Computed values

Calculations on an F atom (in C4F6; bonded to C; F-C 1.34 Å; one of 3 alike) of reacted hexafluorobutadiene (rearranged) on bare TiO2 anatase (101) surface (coverage 0.86 per nm²) with r2SCAN ΔSCF on r2SCAN+rVV10 geometries (remark: its lab check passed, but had no case like this; other products may be lower) yield a core-level F 1s binding energy (from the vacuum level of the adsorbate-free surface, calibrated to one measured line) of 693.49 eV.